Calculations on NbO2 [P21/c] with r2SCAN yield a constant-volume temperature coefficient of the bandgap at 300 K of -0.17 meV/K, a zero-point vibrational correction to the bandgap without lattice expansion of -154 meV and a fixed-lattice el-ph ΔEg(300 K) including ZPR of -173 meV.